Simulation summary

At the r²SCAN level, a free-standing 2.3 nm diameter [110] nanowire of gold (space group Fm-3m) (69 atoms per unit cell, T = 300 K, transport along the wire axis, projected onto atomic spheres) shows a fraction of the ballistic conductance carried by undercoordinated atoms of 39.0 %.
According to r²SCAN, a free-standing 1.13 nm thick (112) film of niobium monoarsenide (space group I4_1md) (thickness: 10 atomic layers, non-equivalent faces, top termination: Nb, top-side adsorbate: Cl (ordered, 3.2 atoms/nm²), T = 300 K, J ∥ [1-10], projection: atomic spheres) (remark: magnetic here, unlike the bulk, perhaps spuriously; functionals differ widely on its moments; very sensitive to the Fermi level) has a fraction of the ballistic conductance carried by layer 6 from the top (As) of 1.2 %, a fraction of the ballistic conductance carried by layer 7 from the top (Nb) of 15.3 %, a fraction of the ballistic conductance carried by layer 8 from the top (As) of 1.6 %, a fraction of the ballistic conductance carried by layer 9 from the top (Nb) of 22.0 % and a fraction of the ballistic conductance carried by layer 10 from the top (As) of 1.5 %.
According to r²SCAN, a free-standing 1.08 nm thick (100) film of platinum dialuminide (space group Fm-3m) (7 atomic layers, Al-terminated on both sides, T = 300 K, transport along [011], projected onto atomic spheres) has a fraction of the ballistic conductance carried by layer 1 from the top (Al) of 9.8 %, a fraction of the ballistic conductance carried by layer 2 from the top (Pt) of 20.1 %, a fraction of the ballistic conductance carried by layer 3 from the top (Al) of 8.7 % and a fraction of the ballistic conductance carried by layer 4 from the top (Pt) of 22.6 %.
At the r²SCAN level, a free-standing 0.62 nm thick (110) film of CoSi (space group P213) (12 atomic layers, both faces Si-terminated and cut 0.58 Å above the next Co/Si layer, with 3.7 O atoms/nm² adsorbed in an ordered layer on the top face, 300 K, current along [001], by projection on atomic spheres) (remark: magnetic here, unlike the bulk, perhaps spuriously; functionals differ widely on its moments) shows a fraction of the ballistic conductance carried by the adsorbed O atoms of 1.7 %, a fraction of the ballistic conductance carried by layer 1 from the top (Si) of 0.7 %, a ballistic conductance projected onto layer 2 from the top (Co + Si), normalized to the total of 15.6 %, a fraction of the ballistic conductance carried by layer 3 from the top (Co) of 7.1 %, a fraction of the ballistic conductance carried by layer 4 from the top (Co) of 11.4 % and a ballistic conductance projected onto layer 5 from the top (Co + Si), normalized to the total of 11.3 %.
At the r²SCAN level, a free-standing 1.09 nm diameter [100] nanowire of diplatinum silicide (space group I4/mmm) (24 atoms/cell, cell formula Pt16Si8, 300 K, I ∥ wire axis, site-projected within atomic spheres) shows a fraction of the ballistic conductance carried by undercoordinated atoms of 65.0 %.
According to r²SCAN, a free-standing 1.13 nm thick (101) film of W2N (space group I41/amd) (18 atomic layers, both faces W-terminated and cut 0.94 Å above the next N/W layer, 300 K, current along [010], by projection on atomic spheres) (remark: magnetic here, unlike the bulk, perhaps spuriously; functionals differ widely on its moments) has a fraction of the ballistic conductance carried by layer 1 from the top (W) of 10.7 %, a fraction of the ballistic conductance carried by layer 2 from the top (W) of 5.2 %, a fraction of the ballistic conductance carried by layer 3 from the top (N) of 2.3 %, a fraction of the ballistic conductance carried by layer 4 from the top (N) of 1.0 %, a fraction of the ballistic conductance carried by layer 5 from the top (W) of 6.7 % and a fraction of the ballistic conductance carried by layer 6 from the top (W) of 7.7 %.
At the r²SCAN level, a free-standing 1.28 nm thick (100) film of NiSi (space group Pnma) (20 atomic layers, both faces Si-terminated and cut 0.87 Å above the next Ni layer, with 5.4 H atoms/nm² adsorbed in an ordered layer on the top face, 300 K, current along [010], by projection on atomic spheres) shows a fraction of the ballistic conductance carried by the adsorbed H atoms of 0.2 %, a fraction of the ballistic conductance carried by layer 1 from the top (Si) of 2.8 %, a fraction of the ballistic conductance carried by layer 2 from the top (Ni) of 7.3 %, a fraction of the ballistic conductance carried by layer 3 from the top (Ni) of 8.8 %, a fraction of the ballistic conductance carried by layer 4 from the top (Si) of 1.5 % and a fraction of the ballistic conductance carried by layer 5 from the top (Si) of 2.0 %.